DFT results

crystal	symmetry	theory	electron effective mass [m₀]
Li8As2Se	Immm	r2SCAN	0.44
HgAl2TeSe3	P1	r²SCAN+rVV10	0.21
PbZrO3	I4/mcm	r2SCAN	0.34
NaBeAs	P6_3/mmc	r2SCAN	0.57